Computed values

Cs2KRbCa4Bi4 (I4mm) by TASK → directionally averaged hole effective mass (harmonic mean) 3.729 m0
Sc2Te3 (P21/m) by WC (remark: doubtful: the gap is so narrow that the bands may be inverted) → directionally averaged hole effective mass (harmonic mean) 0.199 m0